## (2×1) Si(100) with one hydrogen atom chemisorbed on each atom of the surface dimers, etch step (*Si)2(*SiH)SnF + HF(g) → (*Si)(*SiH)SnF2 + *SiH (HF breaking the Sn-Si back bond; Sn in place of the reacting Si atom), 1.18 nm² cell
HSE06-D3(BJ)//r2SCAN+rVV10 results
remark: not checked against measurements
binding energy of the reactant to the surface (negative if bound): -0.56 eV
energy change on forming the product from the separated reactants: 0.16 eV

## β-Si3N4(0001) with 6.0 NH2 and 6.0 NH per nm², etch step (*N)2(*NH)Si(OH) + H2O(g) → (*N)2Si(OH)2···*NH2 (H2O adding across the Si-N back bond (to *NH)), 1.50 nm² cell
r2SCAN+rVV10 results
remark: not checked against measurements
binding energy of the reactant to the surface (negative if bound): -0.56 eV
energy change on forming the product from the separated reactants: 0.96 eV

## a-SiO2 with 4.1 OH/nm², etch step (*O)2Si(OH)2 + H2O(g) → (*O)Si(OH)3 + *OH (H2O breaking the Si-O back bond, with a neighbouring group of the surface as the proton's relay), at a site where one Si atom starts bonded to O at 1.60, O at 1.63, O at 1.64, O at 1.64 Å, 1.45 nm² cell
r2SCAN+rVV10 results
remark: not checked against measurements; one patch of a glass that a learned potential made; one site of one small amorphous model; the surface is metastable, as it has a lower form
initial-state adsorption energy E_ads (negative values indicate binding): -0.70 eV
energy of the product relative to the separated reactants: -0.21 eV
energy of reaction at the most stable site found, referenced to the separated reactants: -0.47 eV

## hydroxylated alpha-Al2O3 (0001) surface with 15.3 bridging OH groups per square nanometre, reaction O-H* + Ru(EtCp)(dmpd) → O-Ru(EtCp)* + Hdmpd (first ligand exchange; dmpd = 2,4-dimethylpentadienyl), 1.37 nm² cell
RPBE//r2SCAN+rVV10 results
remark: not checked against measurements
binding energy before reaction (negative if bound): 0.30 eV
ΔE_rxn from the separated reactants to the separated products: 1.33 eV
energy of reaction from isolated reactants to isolated products, at the best site identified: 1.09 eV
energy change from separated reactants to products still adsorbed on the surface: 3.14 eV

## clean Ge(001)-2×1, reaction SiH4(g) → SiH3* + H* (dissociative adsorption; SiH3 goes to the Sn atom and H to the Ge atom) at the two atoms of one dimer (bare Ge and bare Sn), 2.56 nm² cell
r2SCAN+rVV10 results
remark: not checked against measurements
binding energy before reaction (negative if bound): -0.34 eV
reaction energy for the lowest-energy site found, from separated reactants to product: -1.21 eV

## hydrogen-terminated Si(001)-2×1 surface, reaction GeCl2(g) + H* → GeHCl2* (insertion in a surface bond) at a surface Ge atom next to Si, 2.36 nm² cell
HSE06-D3(BJ)//r2SCAN+rVV10 with a ωB97M-V cluster correction results
remark: not checked against measurements
initial-state adsorption energy ΔE_ads (negative if energetically favourable): -0.62 eV
E(product) − E(separated reactants): -1.08 eV

## clean GaN(10-10), reaction AlCl3(g) → AlCl2* + Cl* (dissociative adsorption; AlCl2 goes to the N atom and Cl to the Ga atom) at two top atoms that surface each other across a trough (bare Ga and bare N), 1.32 nm² cell
HSE06-D3(BJ)//r2SCAN+rVV10 results
remark: not checked against measurements
binding energy before reaction (negative if bound): -3.70 eV
E(product) − E(separated reactants): -3.55 eV

## hydroxylated m-HfO2(-111) with 2.3 terminal and 2.3 bridging OH groups per nm², reaction O-Hf(NEtMe)3* + H2O → O-Hf(NEtMe)2(OH)* + HNEtMe (co-reactant's ligand exchange; following O-H* + Hf(NEtMe)4 → O-Hf(NEtMe)3* + HNEtMe; the grafted Hf is bonded to two O of the surface), 1.31 nm² cell
ωB97M-V//r2SCAN+rVV10 results
remark: not checked against measurements
binding energy before reaction (negative if bound): -1.32 eV
ΔE_rxn from the separated reactants to the separated products: -0.69 eV
energy of reaction from isolated reactants to isolated products, at the best site identified: -0.84 eV
energy change from separated reactants to products still adsorbed on the surface: -0.78 eV
energy needed to release the adsorbed product into the gas phase: 0.09 eV

## a-Ta2O5 with 4.7 OH/nm², reaction O-H* + Zr(NMe2)4 → O-Zr(NMe2)3* + HNMe2 (first ligand exchange), 1.27 nm² cell
RPBE//r2SCAN+rVV10 results
remark: not checked against measurements; one patch of a glass that a learned potential made
binding energy before reaction (negative if bound): 0.33 eV
energy change from separated reactants to products still adsorbed on the surface: -0.08 eV

## clean Mo(110), reaction AlMe3 → AlMe2* + Me* (dissociative adsorption), 1.12 nm² cell
RPBE//r2SCAN+rVV10 results
remark: not checked against measurements
binding energy before reaction (negative if bound): -0.56 eV
E(product) − E(separated reactants): -1.15 eV

## (2×2)-O/Ru(0001) with 1/4 ML of O at hcp sites, reaction H2O → OH* + H* (dissociative adsorption), 1.01 nm² cell
RPBE//r2SCAN+rVV10 results
remark: not checked against measurements
binding energy before reaction (negative if bound): -0.34 eV
E(product) − E(separated reactants): 0.43 eV
reaction energy for the lowest-energy site found, from separated reactants to product: 0.16 eV

## H/4H-SiC(0001) at a coverage of one H on every surface Si site, etch step (*C)3SiH + I(g) → (*C)3Si• + HI(g) (I• taking H), 0.98 nm² cell
RPBE//r2SCAN+rVV10 results
remark: not checked against measurements; on the hexagonally stacked one of this polytype's two terraces; without the halogen atom's spin-orbit coupling
binding energy of the reactant to the surface (negative if bound): -0.08 eV
ΔE (separated reactants → separated products): 0.41 eV

## unpassivated monoclinic ZrO2(-111) surface, reaction MoO2Cl2 → MoO2Cl* + Cl* (dissociative adsorption), 1.33 nm² cell
r2SCAN+rVV10 results
remark: not checked against measurements
binding energy before reaction (negative if bound): -2.96 eV
E(product) − E(separated reactants): -3.01 eV
reaction energy for the lowest-energy site found, from separated reactants to product: -3.20 eV

## chlorinated rutile TiO2(110), with 2.6 terminal Cl and 2.6 bridging Cl per nm², etch step *TiCl + HCl(g) → *TiCl-Cl + H (on 1 O) (HCl splitting its H-Cl bond), 1.15 nm² cell
HSE06-D3(BJ)//r2SCAN+rVV10 results
remark: not checked against measurements; includes the strain of a crowded layer; sensitive to the slab's thickness
initial-state adsorption energy E_ads (negative values indicate binding): -0.69 eV

## Ge(100)-(2×1), with one H on each dimer atom, etch step (*Ge)2(*GeH)GeH + MeOH(g) → (*Ge)2(*GeH)Ge(OCH3) + H2(g) (MeOH replacing H), 1.28 nm² cell
HSE06-D3(BJ)//r2SCAN+rVV10 with a ωB97M-V cluster correction results
remark: not checked against measurements
binding energy of the reactant to the surface (negative if bound): -0.30 eV
ΔE (separated reactants → separated products): -0.11 eV
relative energy of the adsorbed product state (separated reactants = 0): -0.19 eV
energy required to desorb the volatile reaction product: 0.08 eV

## clean Co(0001), reaction MoF6 → MoF5* + F* (dissociative adsorption), 0.84 nm² cell
rev-vdW-DF2//r2SCAN+rVV10 results
remark: not checked against measurements
binding energy before reaction (negative if bound): -1.21 eV
E(product) − E(separated reactants): -1.28 eV
reaction energy for the lowest-energy site found, from separated reactants to product: -1.06 eV